Calculated properties

Li3Pd2ZnGe2 (P-4m2) by r2SCAN -> width of the photon-energy range with indefinite permittivity 0.00 eV, chroma in the L*a*b* color space 28, lightness L* 70, a* (+ red, − green) 28, b* 0.00, lowest plasma energy Ep over electric-field directions 6.22 eV
KI5O13 (P1) by r²SCAN+rVV10 -> mass density 4.84 g/cm³, formation energy with respect to competing phases 27 meV per atom
BaPoI (P4/nmm) by r²SCAN+rVV10 -> lowest plasma energy Ep over electric-field directions 0.12 eV, solar absorption efficiency of a flat surface 46 %, plasmonic figure of merit −ε′/ε″ at 633 nm 0.00, reflectivity at 633 nm 64 %
Pd5PbSi (P4/mmm) by r2SCAN -> mass density 11.26 g/cm³, formation energy with respect to competing phases -22 meV per atom, E_coh per atom 4.50 eV per atom, Fermi-level density of states 0.15 per eV per atom
YBiBr6 (R3), temperature: 300, bands: hse06, carriers: holes, doping: 19 by phonons at Γ and the response to a field (r²SCAN+rVV10) -> low-frequency dielectric constant used as input to AMSET 8.2, ħω_po 22 meV
AuAlGeTe3 (R3m) by r²SCAN+rVV10 -> net magnetic moment μ 0.00 μB/atom
orthorhombic MnP (Pnma) by r2SCAN -> square root of the Fermi-surface average of v_F² 2.60 10⁵ m/s
RbTaOCl4 (P4) by PBEsol -> mass density 3.80 g/cm³